1. amorphous gallium zinc oxide (Ga:Zn = 2:1 in atomic ratio) with interstitial oxygen, at a site where it rests at charge 0 as a peroxide ion, with O bonded to Ga at 1.90 Å, and O bonded to Zn at 2.05 Å, Zn at 2.08 Å, Ga at 2.19 Å, Fermi level at the conduction band minimum, against ½O2: HSE06 (remark: a learned potential made the glass; not checked against measurements, and a related check on crystals missed; one site in one model) E<sub>form</sub>, charge state 0 0.86 eV
2. CH<sub>3</sub>C(CH<sub>3</sub>)OH(ads) on Pt(111): optB88-vdW//rev-vdW-DF2 (remark: the same calculation in rev-vdW-DF2 missed its lab check) formation energy w.r.t. CH<sub>4</sub>(g) + H<sub>2</sub>O(g) + H<sub>2</sub>(g) 1.52 eV
3. HCOO adsorbed on Ir(211) precovered with 1.6 (MeCp) per nm², 1.82 nm² cell: optB88-vdW//rev-vdW-DF2 (remark: the same calculation in rev-vdW-DF2 missed its lab check on clean surfaces) formation energy w.r.t. H<sub>2</sub>O(g) + CH<sub>4</sub>(g) + H<sub>2</sub>(g) 0.29 eV
4. Ir(Me-amd)(CO) adsorbed on Si-terminated IrSi(011) (axes b < a < c) precovered with 15.3 Si per nm², 1.57 nm² cell, Me-amd: N,N'-dimethylacetamidinate: optB88-vdW//rev-vdW-DF2 (remark: the same calculation in rev-vdW-DF2 missed its lab check on clean surfaces; the surface itself rearranges; the layer is metastable) formation energy E<sub>f</sub> with respect to solid iridium and gaseous CH<sub>4</sub>, NH<sub>3</sub>, H<sub>2</sub>O and H<sub>2</sub> 3.16 eV, coverage-induced change in adsorption energy from the clean surface (positive if weaker) -0.60 eV
5. Rh(CH<sub>2</sub>CHCH<sub>2</sub>)<sub>2</sub> on N-precovered Rh(111) (3.8 N/nm²), 1.57 nm² cell: RPBE//rev-vdW-DF2 (remark: the same calculation in rev-vdW-DF2 missed its lab check on clean surfaces) ΔE<sub>f</sub> (vs. Rh(s), CH<sub>4</sub>(g), H<sub>2</sub>(g)) 7.42 eV
6. interstitial O<sub>2</sub> in amorphous Ga-Zn-O (Ga:Zn = 1:2), mean over sites beside voids, Fermi level at the conduction band minimum, against O2 gas: r2SCAN (remark: a learned potential made the glass; not checked against measurements, and a related check on crystals missed; without dispersion) E<sub>form</sub>, charge state 0 0.13 eV, E<sub>form</sub>, charge state -1 -0.34 eV, E<sub>form</sub>, charge state -2 -0.77 eV
7. CH<sub>3</sub>N(CH)CH<sub>2</sub>* on Al-terminated Ni<sub>2</sub>Al<sub>3</sub>(10-11): rev-vdW-DF2 (remark: this method missed its lab check) formation energy w.r.t. CH<sub>4</sub>(g) + NH<sub>3</sub>(g) + H<sub>2</sub>(g) 2.07 eV
8. AlH(acac) adsorbed on Al-terminated NiAl(100), acac: acetylacetonate: rev-vdW-DF2 (remark: this method missed its lab check) formation energy ΔE<sub>f</sub> with respect to solid aluminum and gaseous CH<sub>4</sub>, H<sub>2</sub>O and H<sub>2</sub> 1.09 eV
9. missing N atom near the interface of amorphous Al<sub>2</sub>O<sub>3</sub> with amorphous Si<sub>3</sub>N<sub>4</sub>, 3.1 Å into the amorphous Si3N4 from interface 2, at a site bonded to 3 Si, Fermi level at the VBM of amorphous Si3N4, against N2 molecules: HISS (remark: one site in one model; not checked against measurements) E<sub>form</sub>(q = +3) -0.44 eV, E<sub>form</sub>(q = 0) 4.55 eV, E<sub>form</sub>(q = -1) 7.32 eV
10. Al(CH3CH(CH2)CH3)(N(CH3)2) adsorbed on Al-terminated D023-ZrAl3(110): r²SCAN+rVV10//rev-vdW-DF2 (remark: the same calculation in rev-vdW-DF2 missed its lab check) formation energy ΔE<sub>f</sub> with respect to solid aluminum and gaseous CH<sub>4</sub>, NH<sub>3</sub> and H<sub>2</sub> 2.76 eV
11. O vacancy occupied by a single H atom in amorphous In-Hf-Zn-O (In:Hf:Zn = 3:1:2), mean over sites, Fermi level at the conduction band minimum, against ½O2 and ½H2: HISS (remark: a learned potential made the glass; not checked against measurements; some of its traps are shallow in r2SCAN, and may ionise in a larger cell; at some sites another trap is over 1 eV lower) E<sub>form</sub>, charge state -1 4.40 eV
12. N_O near the a-SiO<sub>2</sub>/a-InGaZnO<sub>4</sub> interface, 0.8 Å into the amorphous InGaZnO4 from interface 1, at a site bonded to 1 Ga + 1 In + 1 Si, Fermi level at the VBM of amorphous InGaZnO4, against N2 molecules and O2 molecules: HSE06 (remark: one site in one model; includes a wider rearrangement of the stack; not converged with the cell's size; an unsure charge correction; not checked against measurements) E<sub>form</sub>(q = +5) -6.64 eV, E<sub>form</sub>(q = +4) -3.64 eV
13. interstitially incorporated C close to where the Al<sub>2</sub>O<sub>3</sub> film meets the 4H-SiC(0001) substrate, 1.0 Å into the amorphous Al2O3 from interface 1, the Si face, (0001), of 4H-SiC against Al2O3, bonded to 1 O + 1 Si at charge +2, bonded to 1 Al + 1 H + 1 O + 1 Si at charge -2, Fermi level at the VBM of 4H-SiC, against graphite: HSE06 (remark: one site in one model; includes a wider rearrangement of the stack; the defect moves or rebonds away from this site; not converged with the cell's size; not checked against measurements) E<sub>form</sub>(q = -2) 9.05 eV
14. CH2CH2OH adsorbed on Mo(110) precovered with 1.1 PhMe per nm², 1.75 nm² cell: rev-vdW-DF2 (remark: this method missed its lab check on clean surfaces) formation energy w.r.t. CH<sub>4</sub>(g) + H<sub>2</sub>O(g) + H<sub>2</sub>(g) 1.01 eV
15. missing O atom near the interface of amorphous Y<sub>2</sub>O<sub>3</sub> with amorphous SiO<sub>2</sub>, 5.6 Å into the amorphous SiO2 from interface 1, at a site bonded to 2 Si, Fermi level at the VBM of amorphous Y2O3, against O2 molecules: r2SCAN (remark: one site in one model; not checked against measurements) E<sub>form</sub>(q = 0) 5.28 eV
16. SiI<sub>2</sub>OC(CH<sub>3</sub>)(CHC(CH<sub>3</sub>)(O)) adsorption on Co/Si-terminated CoSi<sub>2</sub>(110): RPBE//rev-vdW-DF2 (remark: the same calculation in rev-vdW-DF2 missed its lab check) formation energy w.r.t. CH<sub>4</sub>(g), H<sub>2</sub>O(g), SiH<sub>4</sub>(g), HI(g) and H<sub>2</sub>(g) 4.21 eV
17. Ru(C<sub>6</sub>H<sub>6</sub>) adsorbed on the Ru/Si-terminated (110) facet of RuSi with CsCl-type structure at an Si precoverage of 14.4 per nm², 0.97 nm² cell: RPBE//rev-vdW-DF2 (remark: the same calculation in rev-vdW-DF2 missed its lab check on clean surfaces; the surface itself rearranges) ΔE<sub>f</sub> (vs. Ru(s), CH<sub>4</sub>(g), H<sub>2</sub>(g)) 6.56 eV, coverage-induced change in adsorption energy from the clean surface (positive if weaker) -0.68 eV
18. CH<sub>2</sub>OH* on CH<sub>3</sub>-precovered Ru(0001), 5.9 CH<sub>3</sub> nm⁻², 1.02 nm² cell: rev-vdW-DF2 (remark: this method missed its lab check on clean surfaces) formation energy w.r.t. CH<sub>4</sub>(g) + H<sub>2</sub>O(g) + H<sub>2</sub>(g) 0.98 eV, coverage-induced change in adsorption energy from the clean surface (positive if weaker) 0.20 eV
19. AlClF* on Al/Ru-terminated RuAl(110): rev-vdW-DF2 (remark: this method missed its lab check) formation energy ΔE<sub>f</sub> with respect to solid aluminum and gaseous HCl, HF and H<sub>2</sub> -4.07 eV
20. interstitial H near the interface of HfO2 on Ge(001), 2.3 Å into the Ge from interface 2, the lower (001) face of Ge against HfO2, bonded to 2 Ge at charge +1, bonded to 1 Ge at charge -1, Fermi level at the VBM of Ge, against H2 molecules: HISS (remark: one site in one model; its depth differs with its charge; not checked against measurements) E<sub>form</sub>(q = -1) 0.80 eV
21. O vacancy near the SiO<sub>2</sub>/Si<sub>0.75</sub>Ge<sub>0.25</sub>(110) interface, with Si<sub>0.75</sub>Ge<sub>0.25</sub> strained to Si, 3.4 Å into the amorphous SiO2 from interface 2, at a site bonded to 2 Si, Fermi level at the VBM of Si0.75Ge0.25, against O2 molecules: HSE06 (remark: one site in one model; its rebonding leaves an atom further out short of a bond; not checked against measurements) E<sub>form</sub>(q = +2) 5.98 eV
22. Ti(CH<sub>3</sub>NCH<sub>2</sub>)(N(CH<sub>3</sub>)<sub>2</sub>) adsorption on Si/Ti-terminated Ti<sub>5</sub>Si<sub>3</sub>(0001): r²SCAN+rVV10//rev-vdW-DF2 (remark: the same calculation in rev-vdW-DF2 missed its lab check; run without spin, with rev-vdW-DF2's change with spin added; the program warned about an electronic state) formation energy ΔE<sub>f</sub> with respect to solid titanium and gaseous CH<sub>4</sub>, NH<sub>3</sub> and H<sub>2</sub> 0.44 eV
23. CH/Mo<sub>3</sub>Si(110) (Si-terminated, Si precoverage 17.7 nm⁻²), 1.35 nm² cell: rev-vdW-DF2 (remark: this method missed its lab check on clean surfaces; the surface itself rearranges; an adsorbed state may be short-lived; the search may have missed a lower arrangement of the layer) ΔE<sub>form</sub> (ref. CH<sub>4</sub>(g) and H<sub>2</sub>(g)) 0.94 eV, coverage-induced change in adsorption energy from the clean surface (positive if weaker) -0.35 eV
24. N_O near the a-HfO<sub>2</sub>/a-InGa<sub>3</sub>Zn<sub>2</sub>O<sub>8</sub> interface, 1.5 Å into the amorphous InGa3Zn2O8 from interface 1, at a site bonded to 2 Ga + 1 Hf, Fermi level at the VBM of amorphous InGa3Zn2O8, against N2 molecules and O2 molecules: r2SCAN (remark: one site in one model; a nearby site is lower; a lower state of another sort isn't counted; includes a wider rearrangement of the stack; not converged with the cell's size; an unsure charge correction; not checked against measurements) E<sub>form</sub>(q = +3) -0.83 eV
25. Ta adatom on F-precovered, Al-terminated Al<sub>3</sub>Ta(110) (8.6 F/nm²), 1.4 nm² cell: rev-vdW-DF2 (remark: this method missed its lab check on clean surfaces; the surface itself rearranges) formation energy relative to the Ta bulk phase 1.68 eV, coverage-induced change in adsorption energy from the clean surface (positive if weaker) -0.52 eV
26. Si vacancy near the interface of SiO2 on Si(001) under 1.5% biaxial tension, 2.1 Å into the Si from interface 1, at a site bonded to 4 Si, Fermi level at the VBM of Si, against Si: HISS (remark: one site in one model; the defect moves or rebonds away from this site; includes a wider rearrangement of the stack; its rebonding leaves an atom further out short of a bond; not checked against measurements) E<sub>form</sub>(q = -1) 3.13 eV
27. missing O atom near the interface of amorphous La<sub>2</sub>O<sub>3</sub> with amorphous SiO<sub>2</sub>, 0.8 Å into the amorphous La2O3 from interface 2, at a site bonded to 3 La + 1 Si, Fermi level at the VBM of amorphous La2O3, against O2 molecules: HSE06 (remark: one site in one model; the defect moves or rebonds away from this site; not converged with the cell's size; not checked against measurements) E<sub>form</sub>(q = +1) 3.44 eV
28. Fe_Ga near the a-Al<sub>2</sub>O<sub>3</sub>/a-InGa<sub>3</sub>Zn<sub>2</sub>O<sub>8</sub> interface, 0.4 Å into the amorphous InGa3Zn2O8 from interface 1, at a site bonded to 4 O, Fermi level at the VBM of amorphous InGa3Zn2O8, against bcc Fe and α-Ga: HSE06 (remark: one site in one model; a hybrid's energy for a metal is a doubtful reference; not checked against measurements) E<sub>form</sub>(q = 0) 0.63 eV, E<sub>form</sub>(q = -1) 3.89 eV
29. interstitial In near the interface of amorphous HfO2 on amorphous In3GaZn2O8, 0.5 Å into the amorphous HfO2 from interface 1, bonded to 5 O at charge +3, bonded to 5 O + 1 Zn at charge +1, Fermi level at the VBM of amorphous In3GaZn2O8, against tetragonal In: HSE06 (remark: one site in one model; includes a wider rearrangement of the stack; not converged with the cell's size; a hybrid's energy for a metal is a doubtful reference; not checked against measurements) E<sub>form</sub>(q = +1) -0.03 eV
30. iPr-amd adsorbed on Al/Cu-terminated θ-CuAl2(101), iPr-amd: N,N'-diisopropylacetamidinate: r²SCAN+rVV10//rev-vdW-DF2 (remark: the same calculation in rev-vdW-DF2 missed its lab check) formation energy w.r.t. CH<sub>4</sub>(g) + NH<sub>3</sub>(g) + H<sub>2</sub>(g) 5.88 eV
31. ring species CH(SiCl)CHCHCHCH adsorbed on HfSi(210) with Si as the outermost layer (b axis shortest, a axis longest): optB88-vdW//rev-vdW-DF2 (remark: the same calculation in rev-vdW-DF2 missed its lab check) formation energy (gas-phase reference states: HCl, SiH<sub>4</sub>, CH<sub>4</sub>, H<sub>2</sub>) 3.29 eV
32. V_Al near the Al<sub>0.5</sub>Ga<sub>0.5</sub>N/GaN(0001) interface, with the Al<sub>0.5</sub>Ga<sub>0.5</sub>N pseudomorphic, 3.5 Å into the Al0.5Ga0.5N from interface 2, the N face, (000-1), of GaN against Al0.5Ga0.5N, at a site bonded to 4 N, Fermi level at the VBM of GaN, against fcc Al: r2SCAN (remark: one site in one model; the defect moves or rebonds away from this site; not checked against measurements) E<sub>form</sub>(q = +2) 9.83 eV